First-principles data

[r2SCAN] OsTb₂B₆ (Pbam): product of resistivity and electron mean free path along the least favourable axis = 125 ×10⁻¹⁶ Ω m²
[r2SCAN] PtNiFe (Cm): mean atomic volume = 12.8 A^3/atom